* cubic SnCuMg(110) surface [F-43m], slab thickness = 8.7 Å: LDA (remark: doubtful) N(E) within ~0.2 eV of E_F 0.538 states/eV per atom
* cubic Fe(110) surface [Fm-3m], slab thickness = 9.6 Å: PBE (remark: doubtful) N(E) within ~0.2 eV of E_F 1.912 states/eV per atom